1. OH-terminated α-cristobalite SiO₂(101) bearing 4.9 single Si–OH groups per square nanometer, C atom (in C6H16HfN2; bonded to 2 H, N and C; one of 2 alike) of the adsorbed product of the step O-Hf(NEtMe)3* + H → O-Hf(NEtMe)2* + HNEtMe (earlier: Hf(NEtMe)4 binds at O-H and loses NEtMe as HNEtMe), 0.61 nm⁻² coverage: r²SCAN+rVV10 (remark: the product may have lower forms) bonded C–H distance 1.10 angstrom, bonded C–N distance 1.46 angstrom, bonded C–C distance 1.53 angstrom, height z (z = 0 at the top heavy atom of the adsorbate-free surface) 2.4 angstrom
2. clean Si(100)-p(2×2) surface with asymmetric dimers, C atom (bonded to 3 H and Si; one of 3 alike) of intact adsorbed SiMe3(OH), 0.85 nm⁻² coverage: r²SCAN+rVV10 (remark: at best metastable, as a reacted form is lower) bonded C–H distance 1.09 angstrom, bonded C–Si distance 1.85 angstrom, height z (z = 0 at the top heavy atom of the adsorbate-free surface) 3.1 angstrom
3. O-precovered Ru(0001) (0.25 ML, hcp sites, 2×2), C atom (bonded to 2 H and 2 C; one of 2 alike) of intact adsorbed 3-hexyne, 0.99 nm⁻² coverage: r²SCAN+rVV10 bonded C–H distance 1.09 angstrom, min. C-C bond distance 1.50 angstrom, longest C-C bond distance 1.52 angstrom, height z (z = 0 at the top heavy atom of the adsorbate-free surface) 1.8 angstrom
4. surface-hydroxylated m-HfO₂(1̄11) (2.3 OH_t and 2.3 OH_br per nm²), C atom (bonded to 2 H and 2 C) of intact adsorbed Si(nPr)(OMe)3, 0.76 nm⁻² coverage: r²SCAN+rVV10 bonded C–H distance 1.09 angstrom, min. C-C bond distance 1.52 angstrom, longest C-C bond distance 1.53 angstrom, height z (z = 0 at the top heavy atom of the adsorbate-free surface) 1.5 angstrom
5. bare α-Al2O3(0001), C atom (in CH3In; bonded to 3 H and In) of reacted InMe3 (split into CH3In (on O) and 2 × CH3 (on Al)), coverage 0.73 per nm²: r²SCAN+rVV10 (remark: other products may be lower) bonded C–H distance 1.09 angstrom, bonded C–In distance 2.12 angstrom, height z (z = 0 at the top heavy atom of the adsorbate-free surface) 3.3 angstrom